DFT results

According to optB86b-vdW, a parallel bilayer of InSe in AbbA AbbA stacking (in-plane lattice strained -1% along both axes, site letters run upward, cations lowercase and anions uppercase) (remark: not checked against measurements; sensitive to the choice of valence shells) has a relative stacking energy (AbbA BccB set to zero) of 87.73 meV per unit cell and a vertical distance between the nearest atomic planes of adjacent layers of 3.761 angstrom.